Calculated properties

PBE+U run on Co4YSrO7 [C2, #5] finished: net magnetic moment = 0.0 μB per atom
DFT-r2SCAN run on rhombohedral sodium nickel dioxide finished: net magnetic moment = 0.2 μB per atom
DFT-HSE06 run on Mn3Ba2As2O2 [I-4m2, #119], under uniaxial strain of -1% in the [110] direction finished: net magnetic moment = 0.5 μB per atom
BLYP run on NiPtFe [Imm2, #44] finished: net magnetic moment = 1.3 μB per atom
DFT-PBE run on manganese metagermanate (MnGeO3) [R3c, #161], (0001) plane strained biaxially by -1.2% finished: net magnetic moment = 0.0 μB per atom
r2SCAN+rVV10 run on MnP-type FeP [Pnma] finished: net magnetic moment = 0.0 μB per atom
DFT-PBEsol run on CoRu3 [R-3m, #166], fixed Ru3Rh cell (remark: doubtful) finished: net magnetic moment = 0.4 μB per atom
TASK run on CdCl2-type nickelous chloride [R-3m, #166], (0001) plane strained biaxially by -1% finished: net magnetic moment = 0.7 μB per atom
DFT-PBEsol run on LaNi4Cu [P-6m2], +1.5% uniaxial strain along [0001], other dimensions held (remark: doubtful) finished: net magnetic moment = 0.1 μB per atom
DFT-PBE run on Pt3CoHf2Si4 [P-4m2, #115], (001) plane strained biaxially by +3% finished: net magnetic moment = 0.1 μB per atom
PBE+U run on CrLuLiO4 [P4/nmm, #129] finished: net magnetic moment = 0.3 μB per atom
PBE+U run on CrNa2F5 [C2/c, #15] finished: net magnetic moment = 0.4 μB per atom
DFT-PBEsol run on Co2MoSi [Fm-3m, #225], fixed CrCo2Si cell finished: net magnetic moment = 0.3 μB per atom
DFT-PBEsol run on Co3MnLi4O8 [R-3m, #166], (0001) plane strained biaxially by -3% finished: net magnetic moment = 0.1 μB per atom
DFT-HSE06 run on Cu2TlSe2O10 [C2/m], -1.5% biaxial strain in the (001) plane finished: net magnetic moment = 0.1 μB per atom
DFT (LDA) run on Heusler Ni2MnSi finished: net magnetic moment = 0.9 μB per atom
PBE+U run on K3MnF7 [P4/mbm] finished: net magnetic moment = 0.3 μB per atom
PBE+U run on KCrOF3 [Pbam] finished: net magnetic moment = 0.0 μB per atom
r2SCAN+rVV10 run on Fe3Cr3Ge2 [Amm2, #38] (remark: doubtful) finished: net magnetic moment = 0.9 μB per atom
DFT-PBEsol run on MnCdSeTe [R3m, #160], under uniaxial strain of +2% in the [0001] direction (remark: not the ground state) finished: net magnetic moment = 1.2 μB per atom
revPBE run on La2MoN2O2 [P-6m2], at 20 GPa (remark: doubtful) finished: net magnetic moment = 0.2 μB per atom
vdW-DF-cx run on Fe2RuNi [R-3m], on the lattice of Fe2CoNi finished: net magnetic moment = 0.9 μB per atom
optB88-vdW run on MnPd3 [Pm-3m] finished: net magnetic moment = 1.1 μB per atom
HSE03 run on AgCrHfS4 [P2/m] finished: net magnetic moment = 0.4 μB per atom